First-principles data

| crystal | space group | case | functional | remark | result |
|---|---|---|---|---|---|
| URhIn | #189 | - | PBEsol+SOC | - | density of states within about 0.2 eV of the Fermi level 1.835 states/eV per atom; largest spin moment on one atom 1.475 μB; largest orbital moment on one atom, in size 1.959 μB |
| Rb<sub>2</sub>KNF<sub>6</sub> | #225 | - | PET-MAD-S 1.6 (machine-learned potential) | - | lowest optical phonon at the zone centre (negative if imaginary) -151.2 cm⁻¹ |
| CoNi | #129 | - | DFT (r2SCAN) | - | energy of formation -0.01 eV per atom |
| SnO | Pmn21 | +1.8% shear strain between [001] and [010] | DFT (r2SCAN) | doubtful: the differences between the cells may be largely numerical noise or rounding | mean electron mass 0.35 electron masses |
| Fe<sub>4</sub>Pd<sub>4</sub>Pt<sub>5</sub> | #87 | - | vdW-DF-cx+SOC | - | net moment 1.14 μB per atom |
| Mg4ZnCdO6 | C2 | - | DFT-PBEsol | - | mean electron mass 0.28 electron masses |
| VGaO<sub>2</sub> | #166 | - | MACE-MPA-0 (machine-learned potential) | doubtful: it relaxed to a cell whose proportions differ from the given one's by over 8% | bulk modulus 87 GPa |
| Ba4Ta2O9 | P63/m | -1.2% uniaxial strain along [1-100] | hybrid DFT (HSE06) | - | computed band gap 5.63 eV |